First-principles data

r2SCAN+rVV10 predicts that NO adsorption on clean P6_3mc ZnO(101̄0) (coverage 0.75 per nm², intact) has a shortest adsorbate–surface N–Zn distance of 2.21 angstrom and a largest-magnitude change in N-O bond length on adsorption (signed) of 0.004 angstrom.